When tetrakis(tert-butoxo)hafnium adsorbed on a full inhibitor layer of (dimethylamino)trimethylsilane (bound by SiMe3(NMe2) → SiC5H14N* + ½ H2; 1.9 per nm²), less one molecule per cell, on clean Ru(0001) (1.57 nm² cell) is calculated with r²SCAN+rVV10 (remark: not checked against measurements; the inhibitors move aside, over an unknown barrier), the adsorption energy of the intact molecule, negative when bound is -1.24 eV.

We ran RPBE//r²SCAN+rVV10 on hexanethiol adsorbed on clean W(110) (1.13 nm² cell) (remark: not checked against measurements) and found that its adsorption energy of the intact molecule, negative when bound is -0.66 eV.

We ran ωB97M-V//r²SCAN+rVV10 on H2 adsorbed on a full inhibitor layer of CF3COOH (bound by CF3COOH + OH* → C2O2F3* + H2O; 3.6 per nm²) on OH-terminated amorphous Al2O3 (7.2 OH nm⁻²) (1.11 nm² cell) (remark: r2SCAN+rVV10 missed its lab check on layers' densities and losses; one patch of a glass that a learned potential made; the slab has a lower form) and found that its adsorption energy of the intact molecule, negative when bound is -0.17 eV.

We ran rev-vdW-DF2//r²SCAN+rVV10 on GeH4 adsorbed on amorphous Si3N4 with 4.3 NH2 and 4.3 NH per nm² (1.16 nm² cell) (remark: not checked against measurements; one patch of a glass that a learned potential made; the slab has a lower form) and found that its adsorption energy of the intact molecule, negative when bound is -0.30 eV.

When tetrakis(dimethylamido)hafnium adsorbed on a full inhibitor layer of butyl(dimethylamino)dimethylsilane (bound by SiMe2(nBu)(NMe2) + H* → SiC6H15* + C2H7N; 2.1 per nm²) on OH-terminated amorphous SiO2 (4.1 OH nm⁻²) (1.45 nm² cell) is calculated with r²SCAN+rVV10 (remark: not checked against measurements; one patch of a glass that a learned potential made; the slab has a lower form), the adsorption energy of the intact molecule, negative when bound is -0.83 eV.

We ran HSE06-D3(BJ)//r²SCAN+rVV10 on HfI4 adsorbed on a full inhibitor layer of (dimethylamino)trimethylsilane (bound by SiMe3(NMe2) + H* → SiC3H9* + C2H7N; 2.5 per nm²) on OH-terminated amorphous HfO2 (6.7 OH nm⁻²) (1.19 nm² cell) (remark: not checked against measurements; one patch of a glass that a learned potential made) and found that its adsorption energy of the intact molecule, negative when bound is -1.57 eV.

We ran r²SCAN+rVV10 on H2 adsorbed on TiN(111), with a full layer of F in the places of the next N (0.93 nm² cell) (remark: not checked against measurements) and found that its adsorption energy of the intact molecule, negative when bound is -0.04 eV.

When (dimethylamino)trimethylsilane adsorbed on Co(0001) at full monolayer H* coverage on fcc sites (0.84 nm² cell) is calculated with rev-vdW-DF2//r²SCAN+rVV10 (remark: not checked against measurements), the adsorption energy of the intact molecule, negative when bound is -0.58 eV.

We ran rev-vdW-DF2//r²SCAN+rVV10 on H2O adsorbed on a full inhibitor layer of aniline (bound by aniline → C6H6N* + ½ H2; 5.4 per nm²) on bare Cu(111) (1.48 nm² cell) (remark: r2SCAN+rVV10 missed its lab check on layers' densities and losses; the reference surface relaxed to a lower form) and found that its adsorption energy of the intact molecule, negative when bound is 0.00 eV.

We ran optB88-vdW//r²SCAN+rVV10 on HfCl4 adsorbed on a full inhibitor layer of bis(dimethylamino)dimethylsilane (bound by SiMe2(NMe2)2 + H* → SiC4H12N* + C2H7N; 1.9 per nm²), less one molecule per cell, on non-crystalline RuO2 skin on Ru(0001) carrying 3.8 OH groups per nm² (native oxide of ruthenium, modelled) (1.57 nm² cell) (remark: not checked against measurements; its electronic state is in doubt; one patch of a glass that a learned potential made) and found that its adsorption energy of the intact molecule, negative when bound is -1.97 eV.

When 3-hexyne adsorbed on amorphous WO3 with 4.1 OH per nm² (a model of tungsten's native oxide) (1.46 nm² cell) is calculated with ωB97M-V//r²SCAN+rVV10 (remark: not checked against measurements; one patch of a glass that a learned potential made), the adsorption energy of the intact molecule, negative when bound is -0.90 eV.

When MoO2Cl2 adsorbed on a full inhibitor layer of aniline (bound by aniline + OH* → C6H6N* + H2O; 3.9 per nm²) on OH-terminated amorphous Ta2O5 (4.7 OH nm⁻²) (1.27 nm² cell) is calculated with optB88-vdW//r²SCAN+rVV10 (remark: not checked against measurements; one patch of a glass that a learned potential made; the slab has a lower form), the adsorption energy of the intact molecule, negative when bound is -0.61 eV.

When tetrakis(dimethylamido)hafnium adsorbed on a full inhibitor layer of (dimethylamino)trimethylsilane (bound by SiMe3(NMe2) → SiC5H14N* + ½ H2; 2.0 per nm²), less one molecule per cell, on bare Mo(110) (1.54 nm² cell) is calculated with rev-vdW-DF2//r²SCAN+rVV10 (remark: not checked against measurements), the adsorption energy of the intact molecule, negative when bound is -2.02 eV.

When SiHCl3 adsorbed on Si(100) (2×1) reconstructed surface with every dimer atom capped by one Cl (1.18 nm² cell) is calculated with ωB97M-V//r²SCAN+rVV10 (remark: not checked against measurements), the adsorption energy of the intact molecule, negative when bound is -0.30 eV.

When tetrakis(dimethylamido)hafnium adsorbed on a full inhibitor layer of ethanol (bound by EtOH → C2H5O* + ½ H2; 4.2 per nm²) on clean Pt(111) (1.67 nm² cell) is calculated with rev-vdW-DF2//r²SCAN+rVV10 (remark: not checked against measurements; the reference layer relaxed to a lower form), the adsorption energy of the intact molecule, negative when bound is -0.30 eV.

When tetrakis(dimethylamido)hafnium adsorbed on a full inhibitor layer of 3-hexyne (bound by hexyne + H* → C6H11*; 2.7 per nm²) on OH-terminated amorphous TiO2 (4.1 OH nm⁻²) (1.46 nm² cell) is calculated with rev-vdW-DF2//r²SCAN+rVV10 (remark: not checked against measurements; one patch of a glass that a learned potential made), the adsorption energy of the intact molecule, negative when bound is -0.53 eV.

When MoO2Cl2 adsorbed on bare TiC(100) (1.21 nm² cell) is calculated with r²SCAN+rVV10 (remark: not checked against measurements), the adsorption energy of the intact molecule, negative when bound is -3.62 eV.